| Compound | System | Theory | Remark | Decades of uptake selectivity, TiN(100) over Si₃N₄, at 150 °C | Decades of uptake selectivity, TiN(100) over Si₃N₄, at 250 °C | Decades of uptake selectivity, TiN(100) over Si₃N₄, at 350 °C |
|---|---|---|---|---|---|---|
| bare TiN(100) compared with a-Si₃N₄ terminated by 4.3 NH₂ and 4.3 NH groups per nm² | initial uptake of bis(ethylcyclopentadienyl)ruthenium after the inhibitor pyridine (100 Pa; a full layer wherever it stays), precursor at 10 Pa | transition-state theory on r2SCAN+rVV10 (no better than guessing on published processes) | this method missed its lab check on sticking probabilities; first steps on ideal surfaces, not a film's selectivity; one patch of a glass that a learned potential made; the slab has a lower form; this approach missed its lab check on selectivity; uptake on Si3N4 is rough; uptake on TiN(100) may be too low | -71.7 | -57.9 | -48.5 |